r2SCAN+rVV10 run on YAlO3 in Pnma finished: computed band-gap energy = 6.24 eV
r2SCAN+rVV10 run on AcBO3 in P21/m, (110) surface finished: ionization potential (IP) = 5.80 eV